{"formula": "ZnInAsTe", "sg": "R3m, rhombohedral", "case": "(11-20) surface, 6.4 Å film", "xc": "HSEsol+SOC", "CBM depth below vacuum [eV]": 4.14}
{"formula": "Pb2SnSSe2", "sg": "Imm2, orthorhombic", "case": "(010) surface, 12.0 Å film", "xc": "DFT (PBEsol)", "CBM depth below vacuum [eV]": 3.61}
{"formula": "BaZrPd2Sb2", "sg": "P-3m1, trigonal", "case": "(11-20) surface, 9.1 Å film", "xc": "r2SCAN meta-GGA", "CBM depth below vacuum [eV]": 3.50}
{"formula": "RhTeBr", "sg": "P21/m, monoclinic", "case": "two-dimensional (2D) nanosheet, 4 layers", "xc": "HSE12s", "CBM depth below vacuum [eV]": 5.34}
{"formula": "FrPbBi", "sg": "Imm2, orthorhombic", "case": "(010) surface, 10.8 Å film", "xc": "HSE12", "CBM depth below vacuum [eV]": 2.52}
{"formula": "Li2O", "sg": "P42/mnm, tetragonal", "case": "(110) surface, 9.1 Å film", "xc": "DFT (PBEsol)", "CBM depth below vacuum [eV]": 1.12}
{"formula": "Pb3Sn2S4Se", "sg": "I4mm, tetragonal", "case": "(100) surface, 8.3 Å film", "xc": "HISS", "CBM depth below vacuum [eV]": 3.30}
{"formula": "Pb4GeTe5", "sg": "I4, tetragonal", "case": "(110) surface, 21.3 Å film", "xc": "DFT (PBEsol)", "CBM depth below vacuum [eV]": 3.64}
{"formula": "ScTaO4", "sg": "Pmn21, orthorhombic", "case": "(100) surface, 3.9 Å film", "xc": "rMS-RPBEl", "CBM depth below vacuum [eV]": 2.28}
{"formula": "SnZnSSe", "sg": "P3m1, trigonal", "case": "two-dimensional (2D) nanosheet, 3 layers", "xc": "HISS", "remark": "doubtful", "CBM depth below vacuum [eV]": 3.82}
{"formula": "AgGaTe2", "sg": "P21/c, monoclinic", "case": "(100) surface, 7.6 Å film", "xc": "HISS+SOC", "CBM depth below vacuum [eV]": 3.21}
{"formula": "orthorhombic SiAs2", "case": "two-dimensional (2D) nanosheet, 3 layers", "xc": "HSE06+D3", "CBM depth below vacuum [eV]": 3.76}